According to AFQMC on the volume (with the RPA's size correction and r²SCAN's curve), MgSc2O4 [Fd-3m] has a bulk modulus by AFQMC of 160 GPa and a volume by AFQMC of 11.93 Å³ per atom.
According to r²SCAN, Ba<sub>2</sub>Sr<sub>2</sub>BeO<sub>5</sub> [C2/m, no. 12] has a calculated band gap of 3.21 eV.
According to r²SCAN, the (102) La<sub>2</sub>AgO<sub>4</sub> surface [I4/mmm, no. 139] has a surface energy of 0.98 J/m2.
According to r²SCAN, SrGa<sub>2</sub>Sn<sub>3</sub> [P6<sub>5</sub>22, no. 179] has a net magnetic moment of 0.00 μB/atom.
According to r²SCAN, CaNb<sub>2</sub>S<sub>6</sub> [P-1, no. 2] has a volume of 21.9 Å³/atom.
According to a learned potential, quasi-harmonic to first order, on a structure that the potential relaxed and DFT didn't, Hf<sub>3</sub>W<sub>2</sub>Tc<sub>4</sub>Zn [P4/mmm, no. 123] has a thermal expansion along c at 300 K by a learned potential of 7.9 10⁻⁶/K.
According to r²SCAN+rVV10, ZrWSe4 [P1] has a net magnetic moment of 0.00 μB/atom.
According to r²SCAN+rVV10, Y<sub>2</sub>NbS<sub>5</sub> [Pnma, no. 62] has a volume of 19.6 Å³/atom.
According to r²SCAN, NaFe<sub>3</sub>Ni<sub>4</sub>Sb<sub>4</sub> [P-43m, no. 215] has a formation energy of -0.10 eV/atom.
According to r²SCAN+rVV10, the (101) Ba<sub>2</sub>Bi surface [I4/mmm, no. 139] has a surface energy of 0.52 J/m2.
At the r²SCAN+rVV10 level, Na<sub>2</sub>MgSc<sub>2</sub>Te<sub>5</sub> [P3m1, no. 156] (remark: the crystal is unstable) shows an energy to give off solid Te of 1.86 eV per Te atom.
According to r²SCAN, CeFeC<sub>2</sub> [Cc, no. 9] has a density of 7.04 g/cm³, an energy above competing phases of -14 meV/atom and a cohesive energy of 6.21 eV/atom.